hydrogen interstitial (H_i) in amorphous In-Si oxide with In:Si = 14:1, 152-atom supercell, sample 1, EF at the CBM, referenced to ½H2 / r2SCAN meta-GGA (remark: a learned potential made the glass; not checked against measurements) / formation energy at the most stable site in charge state +1 -1.59 eV / lowest formation energy over sites at charge -1, considering only hydride configurations at -1 1.20 eV
V_O in low-density a-InGaZnO4 (5.53 g/cm³), 168-atom supercell, sample 2, EF at the CBM, referenced to ½O2 / HISS (remark: a learned potential made the glass; not checked against measurements) / formation energy at the most stable site in charge state +2 3.35 eV / formation energy at the most stable site in charge state 0 2.98 eV
H_i in a-In-Ga-Mg-O (In:Ga:Mg = 1:1:1), 154-atom supercell, sample 5, EF at the CBM, referenced to ½H2 / r2SCAN meta-GGA (remark: a learned potential made the glass; not checked against measurements) / formation energy at the most stable site in charge state +1 -1.24 eV / lowest formation energy over sites at charge -1, considering only hydride configurations at -1 0.63 eV / formation energy E_f at the most favorable site for OH with two neighboring trapped electrons at charge -1 0.10 eV
O vacancy in amorphous In–Ga–O with a cation ratio In:Ga of 1:5, 180-atom supercell, sample 5, EF at the CBM, referenced to ½O2 / DD-PBE0 (remark: a learned potential made the glass; not checked against measurements) / formation energy at the most stable site in charge state +2 3.92 eV
interstitial H in amorphous In-Mg oxide (In:Mg = 5:1), 145-atom sample no. 6, Fermi level at the conduction band minimum, against ½H2 / HSE06 (relaxed in HSE06) (remark: a learned potential made the glass; not checked against measurements) / formation energy at the most stable site in charge state +1 -1.66 eV / lowest formation energy over sites at charge -1, considering only hydride configurations at -1 1.19 eV
hydrogen interstitial (H_i) in amorphous Sn-Zn oxide with Sn:Zn = 1:1, 155-atom supercell, sample 6, EF at the CBM, referenced to ½H2 / DD-PBE0 (remark: a learned potential made the glass; not checked against measurements) / formation energy at the most stable site in charge state +1 -0.88 eV / lowest formation energy over sites at charge -1, considering only hydride configurations at -1 0.62 eV
H_i in a-In-Ga-Sn-O (In:Ga:Sn = 4:1:1), averaged over samples, Fermi level at EC, chemical potential from ½H2 / HSE06 (relaxed in HSE06) (remark: a learned potential made the glass; not checked against measurements) / formation energy at the most stable site in charge state +1 -1.53 eV / lowest formation energy over sites at charge -1, considering only hydride configurations at -1 1.05 eV
interstitial H in amorphous In-W oxide (In:W = 5:1), 165-atom sample no. 4, Fermi level at the conduction band minimum, against ½H2 / DD-PBE0 (remark: a learned potential made the glass; not checked against measurements; includes a lasting rearrangement of the glass) / formation energy E_f at the most favorable site for OH with two neighboring trapped electrons at charge -1 -0.94 eV
H_i in a-In-Sn-Zn-O (In:Sn:Zn = 3:1:2), 145-atom supercell, sample 3, EF at the CBM, referenced to ½H2 / r2SCAN meta-GGA (remark: a learned potential made the glass; not checked against measurements) / formation energy at the most stable site in charge state +1 -1.47 eV / lowest formation energy over sites at charge -1, considering only hydride configurations at -1 1.33 eV
hydrogen interstitial (H_i) in amorphous In-Sn oxide with In:Sn = 9:1, 153-atom supercell, sample 2, EF at the CBM, referenced to ½H2 / HSE06 (relaxed in HSE06) (remark: a learned potential made the glass; not checked against measurements) / formation energy at the most stable site in charge state +1 -1.60 eV / lowest formation energy over sites at charge -1, considering only hydride configurations at -1 1.07 eV / formation energy E_f at the most favorable site for OH with two neighboring trapped electrons at charge -1 0.54 eV
hydrogen interstitial (H_i) in amorphous In-Ge oxide with In:Ge = 5:1, 155-atom supercell, sample 6, EF at the CBM, referenced to ½H2 / HISS (remark: a learned potential made the glass; not checked against measurements) / formation energy at the most stable site in charge state +1 -1.09 eV / lowest formation energy over sites at charge -1, considering only hydride configurations at -1 0.66 eV
hydrogen interstitial (H_i) in amorphous Ga-Zn oxide with Ga:Zn = 5:1, 174-atom supercell, sample 2, EF at the CBM, referenced to ½H2 / HSE06 hybrid DFT (remark: a learned potential made the glass; not checked against measurements) / formation energy at the most stable site in charge state +1 -0.04 eV
interstitial H in amorphous In-Ti oxide (In:Ti = 5:1), 155-atom sample no. 5, Fermi level at the conduction band minimum, against ½H2 / DD-PBE0 (remark: a learned potential made the glass; not checked against measurements) / formation energy at the most stable site in charge state +1 -0.74 eV / lowest formation energy over sites at charge -1, considering only hydride configurations at -1 0.52 eV / formation energy E_f at the most favorable site for OH with two neighboring trapped electrons at charge -1 -0.20 eV
hydrogen interstitial (H_i) in amorphous In-W oxide with In:W = 14:1, averaged over samples, Fermi level at EC, chemical potential from ½H2 / HSE06 hybrid DFT (remark: a learned potential made the glass; not checked against measurements; single trapped electrons weren't searched, and may be lower in hybrids) / formation energy at the most stable site in charge state +1 -1.47 eV / lowest formation energy over sites at charge -1, considering only hydride configurations at -1 0.93 eV
V_O in a-In-Ga-Zn-O (In:Ga:Zn = 1:1:4), 156-atom supercell, sample 4, EF at the CBM, referenced to ½O2 / DD-PBE0 (remark: a learned potential made the glass; not checked against measurements) / formation energy at the most stable site in charge state +2 3.28 eV